First-principles data

## Rb₄TlBr₆ [No. 128]
r2SCAN+rVV10 results
L* (CIELAB colour): 44
a*: 20
CIELAB b*: 19
colour coordinate C* (CIELAB): 28

## Y₃Mg₂RuIr₂Zn [No. 38]
r²SCAN results
L* (CIELAB colour): 81
a*: -1
CIELAB b*: 0.00
colour coordinate C* (CIELAB): 1

## Sc₃Cu₈Zn [No. 160]
r²SCAN results
L* (CIELAB colour): 81
a*: -1
CIELAB b*: 7
colour coordinate C* (CIELAB): 7

## Mg₃NiAu₄ [No. 123]
r²SCAN results
L* (CIELAB colour): 89
a*: -1
CIELAB b*: -2
colour coordinate C* (CIELAB): 2

## Y2Ir3PtSi4 [P-4m2]
r²SCAN results
L* (CIELAB colour): 76
a*: 0.00
CIELAB b*: 11
colour coordinate C* (CIELAB): 11

## Ti₆Sn₂P [No. 189]
r²SCAN results
L* (CIELAB colour): 74
a*: 6
CIELAB b*: -3
colour coordinate C* (CIELAB): 6

## Ba2AuAt [R-3m]
r2SCAN+rVV10 results
L* (CIELAB colour): 59
a*: -6
CIELAB b*: 34
colour coordinate C* (CIELAB): 35

## YPd₄Si [No. 65]
r²SCAN results
L* (CIELAB colour): 81
a*: 2
CIELAB b*: 8
colour coordinate C* (CIELAB): 8

## IrPt₂Zn₄ [No. 65]
r²SCAN results
L* (CIELAB colour): 84
a*: 0.00
CIELAB b*: 7
colour coordinate C* (CIELAB): 7

## Sc2Ag2Ga3 [Cmcm]
r²SCAN results
L* (CIELAB colour): 78
a*: -1
CIELAB b*: 11
colour coordinate C* (CIELAB): 11

## ScCuGa₂ [No. 63]
r²SCAN results
L* (CIELAB colour): 78
a*: 0.00
CIELAB b*: 3
colour coordinate C* (CIELAB): 3

## La₃Pt₂Ge₄ [No. 12]
r²SCAN results
L* (CIELAB colour): 75
a*: 0.00
CIELAB b*: 4
colour coordinate C* (CIELAB): 4